Q: What does HSE06 give for Mg₂CrI₆ (space group C2/m)?
A: The theoretical direct band gap is 2.46 eV and the theoretical Eg (with SOC) is 2.35 eV.

Task: estimate the HSE06 result for C₉H₁₁Cl₃N₂O₅ (space group P1̄).
Answer: theoretical direct band gap 3.83 eV and theoretical Eg (with SOC) 3.83 eV

Q: What does r²SCAN give for calcium imide (CaNH) (space group Pnma)?
A: The theoretical direct band gap is 1.95 eV.

Task: estimate the HSE06 result for Tl₂CuSnS₄ (space group I4̄).
Answer: theoretical direct band gap 1.24 eV and theoretical Eg (with SOC) 1.11 eV

Q: What does HSE06 give for Ag₂GaCrF₈ (space group Cmmm)?
A: The theoretical direct band gap is 4.06 eV.

Q: What does HSE06 give for Pm5SmN6 (space group C2/m) (remark: 4f levels left out)?
A: The theoretical direct band gap is 0.80 eV.

Task: estimate the HSE06 result for BOS (space group P1).
Answer: theoretical direct band gap 3.32 eV and theoretical Eg (with SOC) 2.13 eV

Task: estimate the HSE06 result for ordered CaTe₀.₂₅Se₀.₇₅ (space group P2/c).
Answer: theoretical direct band gap 2.64 eV, theoretical Eg (with SOC) 2.45 eV and theoretical smallest same-k valence-to-conduction gap with SOC 2.45 eV

Q: What does r2SCAN+rVV10 give for CsSrAsS₄ (space group P2₁/m)?
A: The theoretical direct band gap is 2.38 eV.

Task: estimate the HSE06 result for C₆H₁₀N₆O₄ (space group P1̄).
Answer: theoretical direct band gap 5.68 eV and theoretical Eg (with SOC) 5.63 eV

Q: What does HSE06 give for LiMgPaS₄ (space group Imma)?
A: The theoretical direct band gap is 2.99 eV, the theoretical Eg (with SOC) is 2.79 eV and the theoretical smallest same-k valence-to-conduction gap with SOC is 2.79 eV.

Task: estimate the HSE06 result for Na₃VCl₆ (space group C2).
Answer: theoretical direct band gap 3.08 eV

Task: estimate the HSE06 result for NaEuAlH6 (space group F-43m).
Answer: theoretical direct band gap 2.01 eV

Q: What does HSE06 give for ordered RbSr₀.₅Ca₀.₅F₃ (space group P2₁/c)?
A: The theoretical direct band gap is 8.59 eV and the theoretical Eg (with SOC) is 8.56 eV.

Task: estimate the HSE06 result for Cs2SrHgCl6 (space group Fm-3m).
Answer: theoretical direct band gap 4.59 eV, theoretical Eg (with SOC) 4.12 eV and theoretical smallest same-k valence-to-conduction gap with SOC 4.55 eV

Q: What does HSE06 give for Ni3P2Se8 (space group P-3m1)?
A: The theoretical direct band gap is 1.43 eV and the theoretical Eg (with SOC) is 1.34 eV.

Task: estimate the HSE06 result for Li6USe6 (space group R-3m).
Answer: theoretical direct band gap 1.67 eV, theoretical Eg (with SOC) 1.35 eV and theoretical smallest same-k valence-to-conduction gap with SOC 1.46 eV

Task: estimate the HSE06 result for SrCd₂F₆ (space group P3̄1m).
Answer: theoretical direct band gap 6.47 eV and theoretical Eg (with SOC) 6.15 eV

Q: What does HSE06 give for Rb₂IrBrCl₅ (space group I4mm)?
A: The theoretical direct band gap is 1.38 eV.

Task: estimate the HSE06 result for K2BaThS4 (space group P2/m).
Answer: theoretical direct band gap 3.20 eV, theoretical Eg (with SOC) 3.17 eV and theoretical smallest same-k valence-to-conduction gap with SOC 3.17 eV

Q: What does HSE06 give for K3CeAc2S6 (space group C2/m)?
A: The theoretical direct band gap is 3.23 eV.

Task: estimate the HSE06 result for Rb₃Nd₂AcSe₆ (space group C2/m) (remark: 4f levels left out).
Answer: theoretical direct band gap 3.18 eV, theoretical Eg (with SOC) 2.71 eV and theoretical smallest same-k valence-to-conduction gap with SOC 3.11 eV

Task: estimate the HSE06 result for Mg₃NiCl₈ (space group R3̄m).
Answer: theoretical direct band gap 4.51 eV

Task: estimate the HSE06 result for CoPdIrO₆ (space group P3̄1c).
Answer: theoretical direct band gap 0.90 eV